Calculated properties

r2SCAN gives a neutral bismuth monovacancy in BiO2 [C2/c, #15] (Wyckoff 4c, x = 0.25, y = 0.25, z = 0, bismuth-rich) a defect formation energy of 7.80 eV.

r2SCAN gives a (1 1 0)-oriented ZnSc2Se4 surface [Fd-3m, #227] (terminated by half a plane of ScSe2 over ZnScSe2) a tensile surface stress averaged over directions of -0.1 N/m.

r2SCAN predicts that the (010) surface of ErNiB4 [Pbam] (ending in 2 B over Er) has a work function of 4.79 eV.

HSE06 gives a (1 1 1)-oriented antifluorite Mg2Ge surface (terminated by Mg over Ge, from the bulk band edges) an ionization energy of 3.32 eV.

r2SCAN predicts that a (1 0 0)-oriented CoSbS surface [P2_13, #198] (terminated by SbS over Co) has a filled surface states above valence top of 0.20 eV, an empty surface states below conduction bottom of 0.12 eV and a tensile surface stress averaged over directions of 0.0 N/m.

r2SCAN with HSE06 band edges predicts that Mg on Sn's site in inverse spinel Mg2SnO4 [Imma] (remark: further charges may be stable) has a transition level above valence band (0/-1) of 1.58 eV, a transition level below conduction band (0/-1) of 2.90 eV, a transition level above valence band (-1/-2) of 2.07 eV and a transition level below conduction band (-1/-2) of 2.41 eV.

r2SCAN+rVV10 gives ordered HgTe0.25S0.75 [Pmn2_1, #31] an energy of formation of -0.18 eV/atom.

r2SCAN gives a (0 0 1)-oriented Y2WO6 surface [P2_12_12_1, #19] (terminated by 2 O over O) a surface energy of 1.14 J/m2.